| compound | space group | case | method | remark | result |
|---|---|---|---|---|---|
| full-Heusler Co₂VSi | - | at the lattice parameters of Co₂FeSi | GGA-PBE | without LO-TO splitting | maximum zone-center phonon frequency (no LO-TO splitting) 328 cm^-1 |
| orthorhombic ordered LaAl₁.₅In₀.₅ | Pmm2 | (001) biaxial strain, ε = -1% | GGA-PBEsol | - | longest In–neighbour distance in the first coordination sphere 2.780 angstrom; perpendicular strain ε_⊥ along the (001) normal 0.549 % |
| rhombohedral Bi₂FeAlO₆ | R3 | (0001) biaxial strain, ε_∥ = +3%, ε_⊥ = 0 | vdW-DF-cx | not the ground state | total magnetic moment per atom 0.5 Bohr magnetons per atom |
| monoclinic InGa₂Al₃N₆ | Cm | (010) biaxial strain, ε = -2.4% | PET-OMat-S (machine-learned potential) | - | atomic volume 11 Å^3/atom |
| monoclinic IrCuAl₅ | Cm | - | r²SCAN | - | crystallographic density D_x 6.192 g/cm³; mean distance to the closest neighbouring atom 2.574 angstrom; a 12.10 angstrom; lattice parameter b 2.792 angstrom; unit cell dimension c 6.407 angstrom; cell angle beta (conventional cell) 104.5 deg |
| monoclinic Ca₂ZrRuO₆ | C2/m | - | SevenNet-0 (machine-learned potential) | - | lowest zone-centre optic mode frequency (negative when imaginary) 59.74 cm^-1 |
| rhombohedral ordered Ga₀.₄Al₀.₆P₀.₄As₀.₆ | R3m | ε = +3% along [1-100], all other strain components zero | GGA-PBEsol | - | hole effective mass (harmonic mean over directions) 0.199 m_0; E_strained − E_unstrained 8.237 meV atom⁻¹; stress along the uniaxial loading direction (positive for tension) 4.042 GPa |
| tetragonal Ni₂CuAl₂ | I4/mmm | - | GGA-PBEsol | - | directionally averaged bare plasma frequency 5.835 eV; basal-plane Drude plasma energy ħω_p 6.073 eV; intraband plasma frequency ω_p (E ∥ c) 5.329 eV; orientation-averaged ρλ product 9.186 10⁻¹⁶ Ω m²; product of resistivity and electron mean free path in the ab plane 8.330 10⁻¹⁶ Ω m²; (ρλ)_c 11.56 10⁻¹⁶ Ω m² |